Simulation summary

DFT (r2SCAN) predicts that a dilute solid solution of phosphorus in C49 zirconium disilicide has a ΔH_sol(P) of -0.13 eV, a ΔH_sol(P) at saturation of 1.02 eV and a change in supercell volume due to one P atom of -1.3 Å3.
DFT (r2SCAN) gives a dilute solid solution of phosphorus in cubic Co₇Pt (Fm3̄m) a ΔH_sol(P) of -0.11 eV, a ΔH_sol(P) at saturation of 1.26 eV and a change in supercell volume due to one P atom of 0.1 Å3.
DFT (r2SCAN) predicts that a dilute solid solution of phosphorus in triclinic CoNi₇Si₈ (P1̄) has a ΔH_sol(P) of -0.32 eV, a ΔH_sol(P) at saturation of 0.15 eV and a change in supercell volume due to one P atom of -0.3 Å3.
DFT (PBEsol) gives a dilute solid solution of phosphorus in tetragonal LaRuSi₃ (I4mm) a ΔH_sol(P) of -1.01 eV, a ΔH_sol(P) at saturation of 0.44 eV, a change in supercell volume due to one P atom of -1.0 Å3 and an enthalpy of solution at saturation relative to that from the pure element of 1.45 eV.
DFT (r2SCAN) gives a dilute solid solution of phosphorus in orthorhombic GeSi₃Ti₂ (Pmmn) a ΔH_sol(P) of -0.38 eV, a ΔH_sol(P) at saturation of 0.70 eV and a change in supercell volume due to one P atom of -3.7 Å3.
DFT (r2SCAN) gives a dilute P solute in Ta3AlC2 (P63/mmc) a ΔH_sol(P) of 0.68 eV, a ΔH_sol(P) at saturation of 2.01 eV and a change in supercell volume due to one P atom of -3.7 Å3.
DFT (r2SCAN) gives a dilute solid solution of phosphorus in hexagonal B₃Ru₇ (P6₃mc) a ΔH_sol(P) of -0.60 eV, a ΔH_sol(P) at saturation of 0.79 eV and a change in supercell volume due to one P atom of 6.7 Å3.
DFT (r2SCAN) predicts that a dilute solid solution of phosphorus in monoclinic MgNiSi₂ (P2₁/m) has a ΔH_sol(P) of -0.80 eV, a ΔH_sol(P) at saturation of 0.85 eV and a change in supercell volume due to one P atom of -2.8 Å3.
DFT (r2SCAN) predicts that a dilute P solute in Zr4GaC3 (P63/mmc) has a ΔH_sol(P) of -2.25 eV, a ΔH_sol(P) at saturation of 0.20 eV and a change in supercell volume due to one P atom of -5.3 Å3.
DFT (r2SCAN) predicts that a dilute P solute in NiSi (Pmmn) has a ΔH_sol(P) of 0.42 eV, a ΔH_sol(P) at saturation of 0.72 eV and a change in supercell volume due to one P atom of 0.2 Å3.
DFT (r2SCAN) predicts that a dilute solid solution of phosphorus in trigonal C₅V₆ (P3₁12) has a ΔH_sol(P) of 0.92 eV, a ΔH_sol(P) at saturation of 2.63 eV and a change in supercell volume due to one P atom of 10.0 Å3.
DFT (r2SCAN) gives a dilute P solute in PtGe64 (R-3m) a ΔH_sol(P) of 0.33 eV, a ΔH_sol(P) at saturation of 1.01 eV, a change in supercell volume due to one P atom of 3.1 Å3 and an enthalpy of solution at saturation relative to that from the pure element of 0.68 eV.
DFT (r2SCAN) gives a dilute solid solution of phosphorus in rhombohedral NZr₃ (R3̄c) a ΔH_sol(P) of -2.43 eV, a ΔH_sol(P) at saturation of 1.34 eV and a change in supercell volume due to one P atom of 15.0 Å3.
DFT (r2SCAN) gives a dilute solid solution of phosphorus in orthorhombic palladium monogermanide a ΔH_sol(P) of 0.17 eV, a ΔH_sol(P) at saturation of 0.55 eV and a change in supercell volume due to one P atom of -1.8 Å3.
DFT (r2SCAN) predicts that a dilute P solute in MnP-type PdSi (Pnma) has a ΔH_sol(P) of 0.55 eV, a ΔH_sol(P) at saturation of 0.92 eV and a change in supercell volume due to one P atom of 0.1 Å3.
DFT (r2SCAN) predicts that a dilute solid solution of phosphorus in niobium gallium carbide MAX phase (P6₃/mmc) has a ΔH_sol(P) of -0.71 eV, a ΔH_sol(P) at saturation of 1.04 eV and a change in supercell volume due to one P atom of -3.3 Å3.